First-principles data

CH2CH2CH2CHCH ring adsorbed on the Si-terminated (011) face of RhSi in the MnP structure (cell setting b < a < c) / detailed balance with unit sticking on rev-vdW-DF2 (remark: this method missed its lab check on binding energies) / log10(k_d/s⁻¹) for desorption at 200 °C 7.3 / log10(k_d/s⁻¹) for desorption at 300 °C 9.2 / log10(k_d/s⁻¹) for desorption at 400 °C 10.5
gas-phase reaction NbF5(C2H4) → NbF5 + C2H4 / CCSD(T)//PBE0-D3(BJ) (remark: not checked against measurements) / BDE_298 36.7 kJ/mol
gaseous ZrF4, name: zirconium tetrafluoride / binary-encounter-Bethe (BEB) theory on Hartree-Fock orbitals with an ωB97M-V threshold (remark: not checked against measurements; Hartree-Fock's electronic state may differ from DFT's) / total electron ionization cross section at 500 eV 4.71 Å² / total electron ionization cross section at 1000 eV 3.01 Å²
pristine TiN(100), reaction Ru(EtCp)(dmpd) → C14H19Ru* + H* (by C-H scission, on the surface's metal atoms; Ru(EtCp)(dmpd) = (2,4-dimethylpentadienyl)(ethylcyclopentadienyl)ruthenium), 1.16 nm² of surface per supercell / optB88-vdW//r2SCAN+rVV10 (remark: not checked against measurements) / reaction energy to the adsorbed products, relative to the separated reactants -0.58 eV
zinc-blende InAs (F-43m), F(i) defect / DD-RSH-CAM / d_NN(F–As) at q = +1 1.84 angstrom / d_NN(F–In) at q = -1 2.42 angstrom
bilayer of a-Al2O3 on top of a-In3GaZn2O8, O atom (bonded to 1 H at 0.98 Å, 1 Zn at 1.95 Å and 1 In at 2.16 Å; bonded to the added H; 4.1 Å into the amorphous In3GaZn2O8 from the interface) at an O vacancy with added 2 H (charge +2; 6.0 Å into the amorphous In3GaZn2O8 from the interface) in a stack / PBEsol ΔSCF on HSE06 geometries (remark: atoms' shifts narrowly missed their lab check; one small model of the interface; includes a wider rearrangement of the stack; the passivant doesn't stay bonded at the defect) / O 1s CLS vs. the same atom with the defect absent 2.10 eV / initial-state part of the defect-induced O 1s BE shift (same atom, with vs. without the defect) 1.40 eV / final-state relaxation contribution to the O 1s BE shift vs. the same atom with no defect 0.70 eV
gas-phase ion-pair dissociation e⁻ + GaBr2I → GaBr2⁺ + I⁻ + e⁻ / r2SCAN-D4//ωB97X-D3(BJ) (remark: not checked against measurements) / 0 K thermochemical threshold energy 7.75 eV
a-InZnO (In:Zn = 1:5), 12 non-hydroxyl O atoms (those within 4 Å of the defect) at interstitial H (charge +1; as a hydroxyl; nearest metals Zn at 2.4 Å, Zn at 2.5 Å, Zn at 2.5 Å, Zn at 2.6 Å and Zn at 2.7 Å) / r2SCAN meta-GGA (remark: not checked against measurements; a learned potential made the glass; includes a lasting rearrangement of the glass; without the cell's charged background, about 0.2 eV higher per unit of positive charge) / average initial-state O 1s core-level binding energy shift relative to the same atoms in the defect-free structure 0.07 eV